GdCuO3 (space group R-3c); HSE06; E<sub>f</sub> -1.9 eV per atom
YGeTe3 (space group P21/c); r²SCAN; E<sub>f</sub> -0.8 eV per atom
LaIrSi (space group #198); r²SCAN; E<sub>f</sub> -1.1 eV per atom
SrCa2Cd2As2Se2 (space group R-3m); r²SCAN; E<sub>f</sub> -1.5 eV per atom
AgPtO3 (space group C2/m); r²SCAN; E<sub>f</sub> -0.3 eV per atom
BeGe20Si10N40 (space group Pm); r²SCAN; E<sub>f</sub> -0.5 eV per atom
Zr<sub>3</sub>O<sub>5</sub>(SO<sub>3</sub>) (space group #14); r²SCAN; E<sub>f</sub> -3.0 eV per atom
Os<sub>2</sub>Be<sub>2</sub>SiPH (space group #1); r²SCAN; E<sub>f</sub> -0.1 eV per atom
Ir3BeSi2 (space group P-3m1); r²SCAN; E<sub>f</sub> -0.5 eV per atom
ErCl<sub>2</sub> (erbium dichloride) (space group #160); r²SCAN+D4; E<sub>f</sub> -2.4 eV per atom
IrPd<sub>3</sub>Pt<sub>4</sub>Si<sub>4</sub> (space group #215); OFR2; E<sub>f</sub> -0.7 eV per atom
Ca<sub>3</sub>WO<sub>6</sub> (tricalcium tungstate) (space group #148); PBEsol; E<sub>f</sub> -2.9 eV per atom [measured: Ca3WO6 (P21/c): formation enthalpy -2933 kJ/mol (298 K)]
CaScHfN3 (space group P3112); r²SCAN; E<sub>f</sub> -1.9 eV per atom
TcP (space group #198), spin-restricted; r²SCAN; E<sub>f</sub> -0.6 eV per atom
MnReO<sub>5</sub> (space group #14); r²SCAN; E<sub>f</sub> -1.8 eV per atom
Cs<sub>2</sub>CuAu<sub>2</sub> (space group #64); r²SCAN+rVV10; E<sub>f</sub> -0.1 eV per atom
Li3In17N18 (space group Cm); r²SCANh; E<sub>f</sub> -0.1 eV per atom
Mg<sub>5</sub>Ta<sub>4</sub>O<sub>15</sub> (space group #143); r²SCAN; E<sub>f</sub> -3.0 eV per atom
CdZn<sub>2</sub>Sn<sub>3</sub>N<sub>6</sub> (space group #33); r²SCAN+rVV10; E<sub>f</sub> -0.1 eV per atom
Y<sub>6</sub>Pd<sub>16</sub>Al<sub>7</sub> (space group #225); r²SCAN; E<sub>f</sub> -1.0 eV per atom
InMoO<sub>4</sub>(OH) (space group #2); HSE06+D3; E<sub>f</sub> -1.7 eV per atom
Y<sub>2</sub>BiO (space group #129); r²SCAN; E<sub>f</sub> -2.1 eV per atom
tetragonal indium sulfide; r²SCAN; E<sub>f</sub> -0.8 eV per atom [measured: formation enthalpy -85 kcal/mol (298 K)]
HoPdSb (space group #62); r²SCAN; E<sub>f</sub> -1.2 eV per atom
Ni<sub>3</sub>Ge<sub>3</sub>V<sub>2</sub>O<sub>12</sub> (space group #12); r²SCAN+U; E<sub>f</sub> -1.9 eV per atom
CoNi<sub>2</sub>Si<sub>6</sub> (space group #164); r²SCAN; E<sub>f</sub> -0.4 eV per atom
RbTaI<sub>2</sub>Br<sub>4</sub> (space group #40); r²SCAN+rVV10; E<sub>f</sub> -1.1 eV per atom
Heusler Rh<sub>2</sub>MnPb; r²SCAN; E<sub>f</sub> -0.3 eV per atom
Hf<sub>2</sub>Mn<sub>4</sub>Si<sub>5</sub> (space group #72); r²SCAN; E<sub>f</sub> -0.6 eV per atom
BaCu<sub>10</sub>MnSb<sub>4</sub>S<sub>13</sub> (space group #42); HSE06; E<sub>f</sub> -0.5 eV per atom
Co<sub>3</sub>Ni<sub>2</sub>BeGe<sub>3</sub> (space group #193); r²SCAN; E<sub>f</sub> -0.1 eV per atom
InP4O11 (space group P-1); r²SCAN+rVV10; E<sub>f</sub> -2.2 eV per atom